First-principles data

According to PET-MAD-S 1.6 (machine-learned potential), hexagonal NaNbSeS (112̄0) (space group P6̄m2) (5.1 Å slab) has a surface energy per unit area of 1.0 J/m².

At the DFT-r2SCAN level, cesium tin(IV) iodide double perovskite (111) (6.7 Å slab) (remark: doubtful: it includes the strain energy of another functional's geometry) shows a surface energy per unit area of 0.1 J/m².

At the PBE+D3 level, the (10-10) surface of LiCd (space group R-3m) (6.1 Å film) (remark: doubtful: it includes the strain energy of another functional's geometry) shows a surface energy per unit area of 0.9 J/m².

At the SevenNet-l3i5 (machine-learned potential) level, the (110) facet of cubic NaAgO (sodium silver oxide) (space group F4̄3m) (6.0 Å slab) shows a surface energy per unit area of 0.4 J/m².